Computed values

Ni5Al3 (Cmmm), 0.2 at.% excess Ni, with the a axis shorter than b
functional: RPBE + dilute-defect thermodynamics
remark: the same calculation in r2SCAN missed its lab check on diffusion in compounds; a lower path may exist; a lower form of the defect may exist
effective activation energy at 300 °C of diffusion by the Ni antisite-vacancy pair, formation plus migration (along b): 2.91 eV

Ni3Si (Pm-3m), 0.2 at.% excess Ni
functional: PBEsol + dilute-defect thermodynamics
remark: the same calculation in r2SCAN missed its lab check on diffusion in compounds; uses lower magnetic states in which it wasn't relaxed
effective activation energy at 300 °C of diffusion by the Ni antisite-vacancy pair, formation plus migration: 3.30 eV